Calculated properties

We ran r2SCAN on Ni5GaSe8 (space group I-4m2) and found that its lattice constant a is 7.146 Å and its lattice constant c is 10.11 Å.
We ran PBEsol on ruthenium incorporated on the tin sublattice (RuSn) in rhombohedral cadmium metastannate (sublattice concentration 1/8) and found that its calculated widest gap near the Fermi level is 1.041 eV and its calculated gap between filled and empty levels is 0.000 eV. When undoped CdSnO3 (ilmenite, R-3) is measured, the band gap is 3.07 eV.
When the (110) surface of Ti3Mo2Pt (space group P4/mmm) (6.7 Å film) is calculated with r2SCAN, the work function is 4.44 eV.
When the (100) surface of YNi2Al2 (space group I4/mmm) (7.9 Å film) is calculated with PBEsol, the work function is 4.07 eV.